crystal; space group; method; average volume per atom [Å3/atom]
cubic In1 Li1 Pt1 Ti1; #216; r2SCAN; 15.8